First-principles data

With transition-state theory on r2SCAN+rVV10, we obtain for the reaction [C2H6N]* + Ru(dmbd)(CO)3 → [C2H6N]Ru(dmbd)(CO)2* + CO (Ru(dmbd)(CO)3 = tricarbonyl(2,3-dimethylbutadiene)ruthenium) at a full inhibitor layer of bis(dimethylamino)dimethylsilane (bound by SiMe2(NMe2)2 → SiC4H12N* + C2H6N*; 1.1 per nm²), less one molecule per cell, on pristine TiN(100) (1.78 nm² surface unit cell, gas-phase pressure of 10 Pa) (remark: not checked against measurements; with estimated vibrations) an Arrhenius-form activation energy for release of the gaseous product from the surface at 250 °C of 0.32 eV, a base-10 logarithm of the Arrhenius A factor for release of the gaseous product from the surface, in s⁻¹, at 250 °C of 15.7 and a lg(k_des/s⁻¹) for gaseous product desorption, T = 250 °C of 12.6. Calculations on the reaction Si-H* + aniline → Si-NHPh* + H2 on β-Si3N4(0001) with Si-H and NH surface densities of 6.0 and 6.0 nm⁻² (1.50 nm² surface unit cell, gas-phase pressure of 10 Pa) with transition-state theory on optB88-vdW//r2SCAN+rVV10 (remark: not checked against measurements) yield an Arrhenius-form activation energy for release of the gaseous product from the surface at 250 °C of 0.03 eV and a lg(k_des/s⁻¹) for gaseous product desorption, T = 250 °C of 12.6.